Computed values

| Formula | Symmetry | System | Theory | Remark | Result |
|---|---|---|---|---|---|
| RaCu16Hg7Ge8S32 | P-42m | - | r²SCANh | - | volume 20.2 A^3/atom |
| Ti2CuAuSi2 (112) | Immm | - | r2SCAN | - | work function Φ 4.76 eV |
| Rb3Li2CuMg2ZnTeS5 | Imm2 | - | r²SCAN+rVV10 | - | modulus of rigidity (G) 19 GPa; Young's modulus E 48 GPa |
| Cr2B2P | C2/m | - | r2SCAN | - | density 4.34 g/cm3; energy relative to the most stable decomposition products 255 meV atom⁻¹; cohesive energy (E_coh) 4.76 eV/atom; density of states at the Fermi energy 0.44 per eV per atom |
| hafnium(IV) nitride | P-1 | - | PBEsol | - | modulus of rigidity (G) 128 GPa; Young's modulus E 314 GPa |
| Cu6NbO8 (100) | I422 | - | r2SCAN | - | work function Φ 5.08 eV |
| Y4Rh3 | I-43d | - | r2SCAN | - | density 7.01 g/cm3; cohesive energy (E_coh) 5.43 eV/atom; density of states at the Fermi energy 0.591 per eV per atom |
| BaBi2O4 | P1 | - | r2SCAN | - | bulk elastic modulus 38 GPa |
| CuNiF6 | R-3 | - | r²SCAN+U+rVV10 | - | modulus of rigidity (G) 48 GPa; Young's modulus E 111 GPa |
| Ba2Cu2Te (10-11) | R-3m | - | r2SCAN | perhaps lowered by a distortion | surface energy γ 0.55 J/m² |
| antiperovskite La3SnC (210) | - | - | r²SCAN+rVV10 | - | work function Φ 2.67 eV |
| Cs2ZnO2 | I4/mmm | ion: Cu, by: interstitial, directions: 1 | r²SCAN+rVV10 (on a learned potential's structures, which DFT didn't relax again where its forces were small, with any size correction from that potential's own relaxations) | - | copper interstitial migration energy along the most favorable pathway 1.14 eV |
| MgIr2PtGe2 | Pnma | - | r2SCAN | - | density 13.08 g/cm3; energy relative to the most stable decomposition products 132 meV atom⁻¹; cohesive energy (E_coh) 5.29 eV/atom; density of states at the Fermi energy 0.32 per eV per atom |
| Tm8Co3Pt21 | I4/mmm | - | r2SCAN | - | volume 16.5 A^3/atom |
| Ti5IrO12 | F222 | - | r²SCAN+U | the magnetic order is undecided | largest local moment 0.44 μ_B; saturation magnetisation μ_0M_s 0.06 T; energy by which FM order is favored over the best competing order -0.2 meV per magnetic atom |
| Ba2CeTcO6 | Fm-3m | - | r²SCAN+U | - | E_form -3.01 eV/atom |